Compound  Case  Method  Remark  Log10 of the forward rate constant in s⁻¹ (200 °C)  Log10 of the forward rate constant in s⁻¹ (300 °C)  Log10 of the forward rate constant in s⁻¹ (400 °C)  Log10 of the reaction probability per collision from the gas (300 °C, if the layer doesn't block it)
the reaction Ru(dmbd)(CO)3* → Ru(CH3C(CH)C(CH2)CH3)(CO)3* + H* on Ru(0001) precovered with 10.1 H per nm²  1.59 nm² cell, dmbd: 2,3-dimethylbutadiene  harmonic transition-state theory on r2SCAN+rVV10//rev-vdW-DF2  the same calculation in rev-vdW-DF2 missed its lab check on clean surfaces' barriers; the search may have missed a lower arrangement of the layer; may be too fast, as any rise to the separated fragments isn't counted  7.7  8.7  9.4  0.0